* ordered Hf₀.₅Zr₀.₅O₂ [Pc], defect pair of Si replacing Hf and Al replacing Zr, polar orthorhombic phase, Hf and Zr in alternate (001) planes, charge 0, spin 1/2, about C1 symmetry, nucleus: O with 2 Hf at 2.00 to 2.21 Å and 1 Zr at 2.14 Å, 2.87 Å from the atom with the most spin: HSE06 (remark: a lower, rearranged state exists) p contribution to the site's PAW-sphere spin magnetisation 0.020 electrons
* wurtzite GaN [P63mc], Mn on Ga's site next to P on N's site, charge 0, spin 2, about C3v symmetry, nucleus: N with 4 Ga at 1.98 to 2.01 Å, 2.65 Å from the atom with the most spin: HSE06 p contribution to the site's PAW-sphere spin magnetisation 0.005 electrons
* monoclinic ZrO2 [P21/c], N on O's site next to Ti on Zr's site, charge +2, spin 1/2, on the O site with 3 Zr at a mean 2.09 Å, about C1 symmetry, nucleus: O with 3 Zr at 2.05 to 2.14 Å, 2.83 Å from the atom with the most spin: HSE06 p contribution to the site's PAW-sphere spin magnetisation 0.012 electrons
* aluminum nitride, Co replacing Al, charge +1, spin 5/2, about C3v symmetry, nucleus: N with 4 Al at 1.89 Å, 4.74 Å from the atom with the most spin, mean of 9 alike: HSE06 p contribution to the site's PAW-sphere spin magnetisation 0.010 electrons
* MgO [Fm-3m], Ti on Mg's site next to interstitial H, charge -1, spin 1, about C3v symmetry, nucleus: O with 6 Mg at 2.00 to 2.23 Å and 1 H at 2.05 Å, 3.74 Å from the atom with the most spin: HSE06 p contribution to the site's PAW-sphere spin magnetisation -0.004 electrons
* monoclinic hafnia [P2₁/c], defect pair of an interstitial Li atom and Y replacing Hf, charge +1, spin 1/2, about C1 symmetry, nucleus: O with 3 Hf at 2.04 to 2.18 Å, 2.65 Å from the atom with the most spin: HSE06 (remark: a lower, rearranged state exists) p contribution to the site's PAW-sphere spin magnetisation 0.083 electrons
* α-aluminum oxide, Rh replacing Al, charge -1, spin 1/2, about C1 symmetry, nucleus: O with 3 Al at 1.82 to 1.99 Å and 1 Rh at 2.07 Å, 2.07 Å from the atom with the most spin: HSE06 p contribution to the site's PAW-sphere spin magnetisation 0.007 electrons
* quartz (silicon dioxide) [P3₂21], Cd replacing Si, charge -1, spin 1/2, about C1 symmetry, nucleus: O with 1 Si at 1.66 Å and 1 Cd at 2.40 Å, with the most spin: HSE06 p contribution to the site's PAW-sphere spin magnetisation 0.706 electrons